A Zn atom (bonded to 4 O; 3.10 Å from the defect) at an O vacancy (charge 0; the missing O was bonded to 3 In and 1 Zn; nearest metals In at 2.0 Å, In at 2.0 Å, In at 2.7 Å, Zn at 2.7 Å and Zn at 2.9 Å) in amorphous In-Zn oxide (In:Zn = 1:3) was studied in HSE06 on r2SCAN geometries (remark: such values missed their lab check; a learned potential made the glass; it may ionize in a larger cell), where its ⁶⁷Zn quadrupolar coupling constant C_Q equals -16.4 MHz.
A Zn atom (neighbours O at 2.06, 2.10, 2.12 and 2.41 Å; H at 1.55 Å; nearest metal In at 2.88 Å; 1.55 Å from the defect) at interstitial H (charge -1; as H on metal; nearest metals Zn at 1.5 Å, Ga at 2.1 Å, In at 3.3 Å, Zn at 3.4 Å and Ga at 3.5 Å) in amorphous InGaZnO_x (In/Ga/Zn molar ratio 1/2/1) was studied in r2SCAN (remark: such values missed their lab check; a learned potential made the glass; usually not the lowest form at this charge; includes a lasting rearrangement of the glass), where its ⁶⁷Zn quadrupolar coupling constant C_Q equals -30.5 MHz and its η_Q equals 0.33.
A Zn atom (bonded to 4 O; 3.26 Å from the defect) at interstitial H (charge -1; as H on metal; nearest metals Zn at 1.7 Å, Zn at 1.8 Å, Zn at 2.2 Å, Zn at 2.7 Å and Zn at 2.9 Å) in amorphous In-Ga-Zn oxide (In:Ga:Zn = 1:1:4) was studied in HSE06 on r2SCAN geometries (remark: such values missed their lab check; a learned potential made the glass; usually not the lowest form at this charge), where its ⁶⁷Zn quadrupolar coupling constant C_Q equals -16.1 MHz.
A Zn atom (bonded to 4 O; 3.20 Å from the defect) at an O vacancy (charge 0; the missing O was bonded to 2 Ga and 1 Zn; nearest metals Zn at 1.6 Å, Ga at 1.8 Å, Ga at 1.8 Å, Zn at 3.2 Å and In at 3.4 Å) in melt-quenched amorphous InGaZnO4 (quench rate 270 K/ps) was studied in HSE06 on r2SCAN geometries (remark: such values missed their lab check; a learned potential made the glass), where its ⁶⁷Zn quadrupolar coupling constant C_Q equals 21.3 MHz.
Within r2SCAN, a Zn atom (with a share of the trapped electrons; neighbours O at 1.92, 1.96 and 2.31 Å; nearest metal Ga at 2.60 Å; 1.61 Å from the defect) at an O vacancy (charge 0; the missing O was bonded to 1 Ga and 2 Zn; nearest metals Ga at 1.6 Å, Zn at 1.6 Å, Zn at 1.7 Å, Zn at 3.2 Å and Ga at 3.3 Å) in amorphous Ga-Zn oxide (Ga:Zn = 1:5) (remark: such values missed their lab check; a learned potential made the glass) is found to have a ⁶⁷Zn quadrupolar coupling constant C_Q of 27.5 MHz and a η_Q of 0.16.
Within r2SCAN, a Zn atom (bonded to 4 O; 3.26 Å from the defect) at an O vacancy (charge 0; the missing O was bonded to 1 In and 2 Ga; nearest metals In at 1.5 Å, Ga at 1.7 Å, Ga at 2.8 Å, Zn at 3.2 Å and Zn at 3.3 Å) in amorphous In-Ga-Zn oxide (In:Ga:Zn = 2:1:1) (remark: such values missed their lab check; a learned potential made the glass) is found to have a ⁶⁷Zn quadrupolar coupling constant C_Q of -30.8 MHz and a η_Q of 0.69.
A Zn atom (bonded to 4 O; 3.76 Å from the defect) at an O vacancy (charge 0; the missing O was bonded to 2 In and 1 Ga; nearest metals In at 1.7 Å, In at 1.8 Å, Ga at 2.4 Å, In at 3.0 Å and Ga at 3.4 Å) in amorphous In-Ga-Zn oxide (In:Ga:Zn = 3:2:1) was studied in HSE06 on r2SCAN geometries (remark: such values missed their lab check; a learned potential made the glass), where its ⁶⁷Zn quadrupolar coupling constant C_Q equals 21.1 MHz.
A Zn atom (bonded to 4 O at 1.95 to 2.10 Å) in amorphous InGaZnO_x (In/Ga/Zn molar ratio 1/1/2) (defect-free, quenched sample 6) was studied in LAK on r2SCAN geometries (remark: such values missed their lab check; a learned potential made the glass), where its ⁶⁷Zn quadrupolar coupling constant C_Q equals 24.4 MHz.
Within HSE06 on r2SCAN geometries, a Zn atom (bonded to 3 O and 1 H; to 3 O without the defect; 1.69 Å from the defect) at an O vacancy holding one H (charge +1; as H on metal; the missing O was bonded to 1 In, 1 Ga and 1 Zn; nearest metals Zn at 1.7 Å, Ga at 2.0 Å, In at 2.6 Å, Ga at 3.1 Å and Ga at 3.2 Å) in amorphous InGaZnO_x (In/Ga/Zn molar ratio 1/3/2) (remark: such values missed their lab check; a learned potential made the glass) is found to have a ⁶⁷Zn quadrupolar coupling constant C_Q of 24.1 MHz.
Within r2SCAN, a Zn atom (bonded to 5 O; to 4 O without the defect; 2.15 Å from the defect) at an O vacancy (charge +2; the missing O was bonded to 2 In and 2 Zn; nearest metals Zn at 2.1 Å, In at 2.4 Å, In at 2.5 Å, Zn at 2.5 Å and In at 3.2 Å) in amorphous In-Ga-Zn oxide (In:Ga:Zn = 3:1:2) (remark: such values missed their lab check; a learned potential made the glass) is found to have a ⁶⁷Zn quadrupolar coupling constant C_Q of 13.5 MHz and a η_Q of 0.83.
A Zn atom (bonded to 4 O at 1.89 to 2.07 Å) in amorphous In-Ga-Zn oxide (In:Ga:Zn = 4:2:3) (defect-free, quenched sample 3) was studied in HSE06 on r2SCAN geometries (remark: such values missed their lab check; a learned potential made the glass), where its ⁶⁷Zn quadrupolar coupling constant C_Q equals -22.6 MHz.
A Zn atom (bonded to 4 O; 3.64 Å from the defect) at an O vacancy (charge +2; the missing O was bonded to 4 Zn; nearest metals Zn at 2.0 Å, Zn at 2.4 Å, Zn at 2.4 Å, Zn at 2.5 Å and Zn at 3.2 Å) in amorphous In-Zn oxide (In:Zn = 1:5) was studied in r2SCAN (remark: such values missed their lab check; a learned potential made the glass; includes a lasting rearrangement of the glass), where its ⁶⁷Zn quadrupolar coupling constant C_Q equals 23.0 MHz and its η_Q equals 0.29.